alpha-stannous telluride was studied in r2SCAN+rVV10, where its formation energy equals -0.28 eV per atom. Experiment gives SnTe (NaCl structure (B1), Fm-3m) a formation enthalpy of -61.2 kJ/mol (298 K).
Within r2SCAN+rVV10, Pb3Ga4O12 [P-1, #2] is found to have a formation energy of -1.52 eV per atom.
Within r²SCAN, VNiAl [Cmcm, #63] is found to have a formation energy of -0.45 eV per atom.
Within r2SCAN+U, β-copper tetraborate is found to have a formation energy of -2.35 eV per atom.
Within r²SCAN, Sr3Ta4O12 [Im-3, #204] is found to have a formation energy of -3.23 eV per atom.
GdMgNi4 [F-43m] was studied in r²SCAN, where its formation energy equals -0.31 eV per atom.
Within r²SCAN, ErMg3Ni8 [R3m] is found to have a formation energy of -0.26 eV per atom.
Within r²SCAN, PuGa5 [Immm, #71] is found to have a formation energy of -0.29 eV per atom.